Pt-Cu compound Pt2Cu13 (space group P-1, #2), (010) face, thickness t = 10.7 Å | GGA-PBEsol | electronic DOS in a window of about ±0.2 eV centered on the Fermi energy 0.389 states/eV per atom